Simulation summary

GaAlSbAs (I212121) by PBEsol+D3(BJ) (remark: doubtful: it includes the strain energy of another functional's geometry) → ΔE_mix vs. P-4m2 GaAlAs2 and P-4m2 GaAlSb2 12.70 meV per atom
Ga2Al2SbAs3 (Fmm2) by r2SCAN meta-GGA (remark: doubtful: it includes the strain energy of another functional's geometry) → ΔE_mix vs. P-4m2 GaAlAs2 and P-4m2 GaAlSb2 20.02 meV per atom